First-principles data

r2SCAN meta-GGA run on monoclinic Mg2Cr5C3 [P21/m] finished: formation energy per atom = 0.06 eV/atom
r2SCAN+U run on CaTiO2 [R-3m] finished: formation energy per atom = -2.90 eV/atom
r2SCAN+rVV10 run on triclinic PmTaBr8 [P-1] finished: formation energy per atom = -1.48 eV/atom
r2SCAN meta-GGA run on tetragonal Ti2VCoZnSi [P4/nmm] finished: formation energy per atom = -0.36 eV/atom
HSE06 hybrid DFT run on tetragonal Ba2CuSe3 [P4/nmm] finished: formation energy per atom = -1.58 eV/atom
r2SCAN meta-GGA run on orthorhombic Ba3RuO5 [Pnnm], without spin polarization finished: formation energy per atom = -2.38 eV/atom
r2SCAN+U run on monoclinic NiMoO3 [C2] finished: formation energy per atom = -1.62 eV/atom
r2SCAN meta-GGA run on orthorhombic CaMgCoSnS4 [Cmc21] finished: formation energy per atom = -1.12 eV/atom
r2SCAN meta-GGA run on Sc2SnGe [Cmcm] finished: formation energy per atom = -0.73 eV/atom
r2SCAN+U run on orthorhombic Li3Mg2Ni2IrO8 [Cmm2] finished: formation energy per atom = -1.91 eV/atom
r2SCAN meta-GGA run on orthorhombic NbSnSb [Fmmm] finished: formation energy per atom = -0.20 eV/atom
r2SCAN+U run on MnF4 [I41md] finished: formation energy per atom = -2.43 eV/atom; vs lab value: MnF4 (phase not stated): formation enthalpy = -1108 kJ/mol (298 K)